DFT results

r²SCAN gives a (11-20)-oriented surface of O3-NaFeO₂ (4.6-Å-thick slab) (remark: not the ground state; doubtful: so small a gap may close between the k-points) a calculated bandgap of 0.1 eV.
GGA-PBEsol gives a (001)-oriented surface of Sr₂PdO₃ in Immm (12.7-Å-thick slab) a calculated bandgap of 0.3 eV.